At the PBEsol level, ScCo2Si2 (1 0 5) in I4/mmm, #139 (treated as non-magnetic) shows a work function of 4.23 eV.
At the r2SCAN+U level, CoMn2O3 in Cmc21 shows a formation energy of -1.72 eV/atom.
At the r2SCAN level, Sc3ZrN4 in Cmmm, #65 shows a volume of 11.6 Å³/atom.
According to r2SCAN, ScTc2SiC (1 3 0) in Cmcm, #63 has a surface energy of 2.26 J/m2.
According to r2SCAN, the (10-11) surface of SrZn4Ge in P-6m2 has a surface energy of 0.71 J/m2.
At the r2SCAN level, Y2TcRuBeB3 (0 1 1) in Pc, #7 shows a surface energy of 1.97 J/m2.
At the Boltzmann equation in r2SCAN+U+rVV10 level, NbMoF8 in Cmmm, #65 (temperature: 300) (remark: without scattering by spins) shows a mean lattice thermal conductivity at 300 K by the Boltzmann equation in r2SCAN+U of 4.08 W/(m K), a lattice thermal conductivity in r2SCAN+U with dispersion forces at 300 K in the worst direction of 1.73 W/(m K) and a ratio of the best direction's lattice thermal conductivity to the worst's at 300 K by the Boltzmann equation in r2SCAN+U of 3.07.
According to r2SCAN, the (311) surface of Fe2SiS4 in P-42m (remark: may be polar) has a surface energy of 0.64 J/m2.
At the r2SCAN level, Ni4H3 in Cmmm shows a density of 8.26 g/cm³, an energy above competing phases of 28 meV/atom, a cohesive energy of 3.63 eV/atom and a states at Fermi level of 0.48 per eV per atom.
According to r2SCAN, Tb3ZrS6 in Pnnm, #58 has a spin polarisation of the current, negative for the minority spin of 0.00 % and a ratio of the highest to the middle plasma frequency of 3.3.
At the r2SCAN+U level, Ge2VO6 in P4_2/mnm, #136 shows a shear modulus of 149 GPa and a Young's modulus of 374 GPa.
At the r2SCAN level, eta-Mn3N2 shows a shear modulus of 93 GPa and a Young's modulus of 229 GPa.
According to r2SCAN+rVV10, KTlTe (1 0 0) in Pnma, #62 has a surface energy of 0.32 J/m2.
According to r2SCAN, Cs2RbAg (0 0 1) in P2_1/m, #11 has a surface energy of 0.09 J/m2.
At the r2SCAN+U level, VB2O4 in C2/c, #15 shows a strongest infrared line of 1007 cm⁻¹, a strength of the strongest infrared line of 1860 km/mol per formula unit, a strength per volume of all the infrared lines of 110.81 km/mol per Å³, a share of the strongest infrared line in the strength of all of 30 % and a highest vibration at Γ, without the longitudinal shift of 1130 cm⁻¹.
At the r2SCAN level, HfNb2ON4 in Cmc2_1, #36 shows a calculated band gap of 1.47 eV.
At the r2SCAN+U level, BaSrV2O6 in Cmc2_1, #36 shows a formation energy of -2.88 eV/atom.
According to r2SCAN, RbNi2P2 in I4/mmm, #139 has a net magnetic moment of 0.00 μB/atom.
According to r2SCAN, Pt2GeP2S (1 1 0) in Pm, #6 has a surface energy of 1.24 J/m2.
At the r2SCAN level, Dy12Pb4B3C in Im-3m shows a volume of 24.8 Å³/atom.
At the r2SCAN+rVV10 level, Cs(OF2)(PF6) in P2_1/m, #11 shows a volume of 15.6 Å³/atom.
According to r2SCAN+rVV10, the (11-20) surface of Li2MgB3 in P63/mmc has a work function of 3.77 eV.
At the r2SCAN+rVV10 level, Hg3As2S6 in P-3, #147 shows a density of 5.57 g/cm³, an energy above competing phases of 82 meV/atom and a cohesive energy of 2.57 eV/atom.
At the HSE06 with spin-orbit coupling where it matters, over all directions level, ScAlCO in R-3m, #166 shows a mean electron effective mass of 0.48 m_e.
At the strained cells' stresses (r2SCAN+rVV10) level, Pb2SnGeTe4 in Cm, #8 (temperature: 600, bands: hse06, carriers: electrons, doping: 19) shows a longitudinal modulus, as AMSET was given it of 63 GPa.
According to HSE06, MgAlAsSe in Pmm2, #25 has a net magnetic moment of 0.00 μB/atom.
At the r2SCAN+rVV10 level, Al11O15N in P1 shows a shear modulus of 128 GPa and a Young's modulus of 323 GPa.
According to r2SCAN+rVV10, olivine-type Ca2GeS4 has a density of 2.66 g/cm³, an energy above competing phases of -21 meV/atom and a cohesive energy of 4.58 eV/atom. Measurements on it find a density of 2.58 g/cm³ (orthorhombic).
At the HSE06, on the structure from r2SCAN, of the electrons alone, at long wavelengths level, KAsP2O7 in P-1, #2 shows a birefringence in HSE06 of 0.165 and a refractive index in HSE06 of 1.557.
According to rev-vdW-DF2, Y3AlN2 in P6_3/mmc, #194 has a formation energy of -1.36 eV/atom.
At the r2SCAN level, MgNi3O4 in Pm-3m shows a shear modulus of 112 GPa and a Young's modulus of 284 GPa.
At the r2SCAN level, Ni2MnS3 in R-3c, #167 shows a shear modulus of 45 GPa and a Young's modulus of 118 GPa.